formula, symmetry, case, functional, result
C8 Mo2 Si3 Ti3, "P3m1, trigonal", -, PET-OMAD-S (machine-learned potential), lowest optical phonon at the zone centre (negative if imaginary) 37.89 cm⁻¹
MgZnS2, R3m, -, PBEsol, lowest optical phonon at the zone centre (negative if imaginary) 73.85 cm⁻¹; mean lattice thermal conductivity at 300 K 15.24 W/(m K); lattice thermal conductivity across the c axis at 300 K 16.46 W/(m K); lattice thermal conductivity along the c axis at 300 K 12.81 W/(m K); mean lattice thermal conductivity at 300 K with a single isotope of each element 15.86 W/(m K)
TaRuCoZn, F-43m, -, HSE06, lowest optical phonon at the zone centre (negative if imaginary) 180.6 cm⁻¹
Al6 As1 P2 Sb3, "P3m1, trigonal", "biaxially strained by +3% in the (11-20) plane, cell otherwise fixed", PET-OMAD-S (machine-learned potential), lowest optical phonon at the zone centre (negative if imaginary) 36.27 cm⁻¹
Al1 As2 Ga3 Sb2, "Pmm2, orthorhombic", -0.8% (100) biaxial strain, r²SCAN, lowest optical phonon at the zone centre (negative if imaginary) 54.85 cm⁻¹
Al2 Cu2 S3 Te1, "C2, monoclinic", "biaxially strained by +2.25% in the (100) plane, cell otherwise fixed", PBEsol, lowest optical phonon at the zone centre (negative if imaginary) 71.66 cm⁻¹
D03 Fe3Ge, -, [111] axis strained uniaxially by +1.2%, MACE-MPA-0 (machine-learned potential), lowest optical phonon at the zone centre (negative if imaginary) 186.2 cm⁻¹
Cd4Hg2STe5, P3m1, +1% biaxial strain in the (0001) plane, PBEsol, lowest optical phonon at the zone centre (negative if imaginary) 14.98 cm⁻¹
Ge1 Mg2 O4 Zn1, "Pmm2, orthorhombic", -, r²SCAN, lowest optical phonon at the zone centre (negative if imaginary) -262.4 cm⁻¹; mean electronic relative permittivity 4.908; long-wavelength refractive index (mean over directions) 2.215
Ag1 Al4 Cu2, "Cmmm, orthorhombic", -, PBEsol, lowest optical phonon at the zone centre (negative if imaginary) 56.86 cm⁻¹
Lu1 Mg1 N1 O1, "Pmma, orthorhombic", -, HSE06, lowest optical phonon at the zone centre (negative if imaginary) 34.94 cm⁻¹
Ni1 V4, "C2/m, monoclinic", -1.5% (001) biaxial strain, r²SCAN, lowest optical phonon at the zone centre (negative if imaginary) 138.4 cm⁻¹
Cs1 F6 Li1 Zn1, "P312, trigonal", constrained to the CsLiHgF6 lattice, r²SCAN, lowest optical phonon at the zone centre (negative if imaginary) 43.76 cm⁻¹
B1 CdS, -, -0.5% (110) biaxial strain, HISS, lowest optical phonon at the zone centre (negative if imaginary) 127.0 cm⁻¹
Ag2 Cl3 Na1, "I4/mmm, tetragonal", -, PBEsol, lowest optical phonon at the zone centre (negative if imaginary) 31.40 cm⁻¹
Ag1 Au1 Sc1, "I4mm, tetragonal", [110] axis strained uniaxially by +1%, PBEsol, lowest optical phonon at the zone centre (negative if imaginary) 109.0 cm⁻¹